{"compound": "BaSc4Al5", "space_group": "P4/mmm", "system": "(110)-oriented surface, 9.8 Å film", "method": "PET-MAD-S 1.6 (machine-learned potential)", "surface energy per unit area [J/m2]": 1.06}
{"compound": "ordered Hf0.75Ti0.25Te2", "system": "free-standing 2D crystal", "method": "GAM", "electron work function [eV]": 4.66}
{"compound": "BaSrPdAg", "space_group": "F-43m", "system": "neutral vacancy on the Ba sublattice, 32-atom cell, from the pure elements", "method": "DFT-PBEsol", "formation energy [eV]": 2.01}
{"compound": "ZrIn6", "space_group": "Fm-3m", "system": "neutral In vacancy, 28-atom cell, In-rich", "method": "DFT-PBEsol", "formation energy [eV]": 0.18}
{"compound": "Co4AgSe8", "space_group": "F-43m", "method": "DFT-PBEsol", "incompressibility [GPa]": 67}
{"compound": "In5GaP5As", "space_group": "P3m1", "system": "neutral vacancy on the In sublattice (site 3 of 5), 48-atom cell, from the pure elements", "method": "DFT-PBEsol", "remark": "doubtful", "formation energy [eV]": 3.55}
{"compound": "HfCo6Zn5", "space_group": "Cmmm", "method": "DFT-HSE06", "calculated band gap E_g [eV]": 0.00}
{"compound": "ordered Cd0.375Hg0.625O", "space_group": "P1", "method": "N12", "calculated band gap E_g [eV]": 0.69}
{"compound": "MgMnCu2S4", "space_group": "I-42m", "method": "DFT (LDA)", "near-Fermi-level density of states (DOS, window half-width ≈ 0.2 eV) [states/eV per atom]": 0.377, "spin polarisation in the vicinity of the Fermi level [%]": 96.54, "maximum spin magnetic moment on a single atom [μB]": 3.386}
{"compound": "LaPt3Al2", "space_group": "Cmcm", "system": "neutral vacancy on the La sublattice, 24-atom cell", "method": "DFT-HSE06", "near-Fermi-level density of states (DOS, window half-width ≈ 0.4 eV) [states/eV per atom]": 0.314}
{"compound": "ThS2", "space_group": "Fm-3m", "system": "(111)-oriented surface, 11.4 Å film", "method": "DFT-HSE06", "conduction band minimum below the vacuum level [eV]": 3.31}
{"compound": "YPt2B2C", "space_group": "I4/mmm", "system": "neutral vacancy on the C sublattice, 30-atom cell", "method": "DFT-r2SCAN", "average outward relaxation of the first-neighbor shell around the defect [Å]": 0.074, "displacement d_max of the most displaced host atom [Å]": 0.100}
{"compound": "TaSn3S2Se6", "space_group": "P2/m", "system": "free-standing 2D crystal, 1 layer", "method": "r2SCAN+D3(BJ)", "remark": "doubtful", "electron work function [eV]": 5.43}
{"compound": "Hf2TiInN", "space_group": "P4/mmm", "system": "Mo replacing Ti, 1 in 6", "method": "r2SCAN+SOC", "substitution energy E_sub [eV]": 1.16}
{"compound": "CsMgI3", "space_group": "P63/mmc", "system": "(10-10)-oriented surface, 21.1 Å film", "method": "sX-LDA", "ionization potential (IP) [eV]": 5.91}
{"compound": "A15 V3Au", "system": "Pd replacing Au, 1 in 8", "method": "DFT-r2SCAN", "a-axis lattice constant [Å]": 4.840, "avg. dopant–NN distance (12 neighbors) [Å]": 2.682, "relative change in volume per atom [%]": -0.016}
{"compound": "Hf3Pd5", "space_group": "P4/mmm", "system": "(110)-oriented surface, 9.6 Å film", "method": "DFT-PBEsol", "calculated band gap E_g [eV]": 0.00}
{"compound": "Cd5Hg3S4Se4", "space_group": "R3m", "system": "Cl substituting for Se (site 2 of 4), 1 in 12", "method": "DFT (LDA)", "remark": "doubtful: it includes the strain energy of another functional's geometry", "substitution energy E_sub [eV]": -0.29}
{"compound": "SrIrRh2Ga4", "space_group": "R-3m", "system": "(10-10) surface, 4.8 Å film", "method": "DFT-r2SCAN", "remark": "doubtful: the cells may differ in a second way, such as a distortion that only some of them made, so their differences needn't come from the stated change", "electron work function [eV]": 4.04}
{"compound": "rhombohedral Sb", "system": "substitutional Li, 1 in 32", "method": "DFT-r2SCAN", "a-axis lattice constant [Å]": 4.295, "c [Å]": 11.78, "avg. dopant–NN distance (6 neighbors) [Å]": 3.137, "relative change in volume per atom [%]": -0.669}
{"compound": "LaCrAs2", "space_group": "R-3m", "system": "(11-20)-oriented surface, 8.0 Å film", "method": "GAM", "electron work function [eV]": 3.55}
{"compound": "Mg2NiGa3", "space_group": "Cmcm", "system": "(010)-oriented surface, 4.2 Å film", "method": "PET-OMat-S (machine-learned potential)", "surface energy per unit area [J/m2]": 0.99}
{"compound": "ordered Ga0.7Al0.3", "space_group": "C2/m", "system": "(100)-oriented surface, 7.4 Å film", "method": "DFT-HSE06", "electron work function [eV]": 4.19}
{"compound": "CsLiTlBi", "space_group": "R3m", "method": "BEEF-vdW", "average electron effective mass [m0]": 0.27}